Computed values

| crystal | symmetry | system | functional | remark | formation energy with Fermi level at valence band top (charge +5) [eV] | formation energy with Fermi level at valence band top (charge +4) [eV] | formation energy with Fermi level at valence band top (charge +3) [eV] |
|---|---|---|---|---|---|---|---|
| MgZn7Se8 | F-43m | interstitial W, an ordered alloy, in the growth that favours it most, with chemical potentials relative to the elements of 0 eV for W | r2SCAN with HSE06 band edges | a lower state may be missing; an unsure finite-size correction; not checked against measurements | 2.49 | 1.86 | 1.78 |